Calculated properties

LDA gives Pb2Sb2O5 in P-3m1 a volume of 15.8 Å^3/atom.
In the lab, unstrained CuBiS2 (Pnma) shows a band gap of 1.65 eV. HSE03 predicts that CuBiS2 in Pnma (+3.6% (001) biaxial strain) has a computed band gap Eg of 0.89 eV.